{"compound": "amorphous SiO₂ with 4.1×10¹⁴ OH/cm²", "system": "reaction [C4H9O3P]H* + MoOCl4 → [C4H9O3P]MoOCl3* + HCl at a full inhibitor layer of butylphosphonic acid (bound by BuPO3H2 + OH* → PC4H10O3* + H2O; 3.4 per nm²), less one molecule per cell,, 1.45 nm² periodic slab model", "method": "optB88-vdW//r²SCAN+rVV10", "remark": "not checked against measurements; from a constrained structure, not a true saddle; one patch of a glass that a learned potential made; the products lie above the transition state; the slab has a lower form", "transition-state level, with the zero of energy at the separated reactants [eV]": -0.23}